First-principles data

When a (001)-oriented film of Au (≈12 Å thick, Au → Ta substitution at the outermost Au sites) is calculated with r2SCAN meta-GGA, the electronic DOS in a window of about ±0.2 eV centered on the Fermi energy is 1.156 states/eV per atom.

When a Hg(Al) center (site 2 of 3) in In₂GaAl₃N₆ (P3m1) (1 out of 9) is calculated with DFT-LDA, the computed maximum gap around the Fermi energy is 0.859 eV and the computed gap between the highest occupied and lowest unoccupied levels is 0.000 eV.

We ran LAK on the (110) surface of NbNO (I41md) (9.7 Å film) and found that its electron affinity χ is 4.48 eV.

We ran rVV10 on BaSn₅ (P6/mmm) (remark: doubtful: it includes the strain energy of another functional's geometry) and found that its formation energy per atom is -0.31 eV per atom.